1. Sc₂ZnB₂ (Cmmm): DFT (r2SCAN) (remark: metallic, and in good metals electrons carry most of the heat) Pugh's ductility index (B/G) 1.26, longitudinal sound velocity v$_{L}$ 7.47 km s⁻¹, transverse elastic wave velocity v$_{t}$ 4.64 km s⁻¹, average sound velocity 5.11 km s⁻¹, characteristic Debye temperature Θ 641 K, κ$_{ph}$,min 1.7 W m-1 K-1
2. tetragonal barium dicarbide: r2SCAN shifted to the HSE06 gap n$_{∞}$ 1.84, ion-clamped dielectric constant 3.40, refractive index at a wavelength of 589 nm 1.89, birefringence in the long-wavelength limit 0.206, Δn(589 nm) 0.245, Abbe number (ν$_{d}$) 23